scalar-relativistic Hartree-Fock run on neutral Xe atom interacting with a neutral Cs atom in vacuum, state: lowest found, energy reference: free atoms (remark: not checked against measurements) finished: interatomic potential at 3.75 Å = 0.212 eV, interatomic potential at 4 Å = 0.138 eV
scalar-relativistic ωB97M-V run on neutral Be atom interacting with a neutral Mg atom in vacuum, state: lowest found, energy reference: free atoms (remark: not checked against measurements) finished: interatomic potential at 0.25 Å = 783.8 eV, interatomic potential at 0.3 Å = 560.5 eV, interatomic potential at 0.35 Å = 415.0 eV, interatomic potential at 0.4 Å = 308.8 eV, interatomic potential at 0.45 Å = 231.0 eV, interatomic potential at 0.5 Å = 174.2 eV
scalar-relativistic r2SCAN run on an isolated pair of neutral Ru and Pt atoms, lowest electronic state found, relative to the separate atoms (remark: not checked against measurements) finished: interatomic potential at 0.4 Å = 7765.7 eV, interatomic potential at 0.45 Å = 5390.1 eV, interatomic potential at 0.5 Å = 3828.4 eV, interatomic potential at 0.6 Å = 2083.6 eV, interatomic potential at 0.7 Å = 1199.6 eV, interatomic potential at 0.8 Å = 699.8 eV
scalar-relativistic Hartree-Fock run on an isolated pair of neutral Nb and Xe atoms, lowest electronic state found, relative to the separate atoms (remark: not checked against measurements) finished: interatomic potential at 0.8 Å = 653.6 eV, interatomic potential at 0.9 Å = 422.7 eV, interatomic potential at 1 Å = 284.1 eV, interatomic potential at 1.1 Å = 195.1 eV, interatomic potential at 1.2 Å = 136.0 eV, interatomic potential at 1.3 Å = 95.63 eV
scalar-relativistic LDA run on neutral In atom interacting with a neutral W atom in vacuum, state: lowest found, energy reference: free atoms (remark: not checked against measurements; lacks spin-orbit coupling, which matters here) finished: interatomic potential at 1.8 Å = 7.666 eV, interatomic potential at 2 Å = 2.099 eV, interatomic potential at 2.2 Å = -0.635 eV, interatomic potential at 2.4 Å = -2.062 eV, interatomic potential at 2.6 Å = -2.596 eV
scalar-relativistic ωB97M-V run on neutral Na atom interacting with a neutral Y atom in vacuum, state: lowest found, energy reference: free atoms (remark: not checked against measurements) finished: interatomic potential at 1.8 Å = 5.215 eV, interatomic potential at 2 Å = 2.871 eV, interatomic potential at 2.2 Å = 1.649 eV, interatomic potential at 2.4 Å = 0.961 eV, interatomic potential at 2.6 Å = 0.553 eV, interatomic potential at 2.8 Å = 0.147 eV
scalar-relativistic CCSD(T) run on neutral Re atom interacting with a neutral Pb atom in vacuum, state: lowest found, energy reference: free atoms (remark: not checked against measurements; lacks spin-orbit coupling, which matters here; less sure, as one determinant describes the pair poorly) finished: interatomic potential at 1.5 Å = 44.51 eV
scalar-relativistic CCSD(T) run on neutral Ag atom interacting with a neutral Sn atom in vacuum, state: lowest found, energy reference: free atoms (remark: not checked against measurements) finished: interatomic potential at 0.9 Å = 415.2 eV, interatomic potential at 1 Å = 268.7 eV, interatomic potential at 1.1 Å = 176.3 eV, interatomic potential at 1.2 Å = 114.0 eV, interatomic potential at 1.3 Å = 72.63 eV, interatomic potential at 1.4 Å = 46.20 eV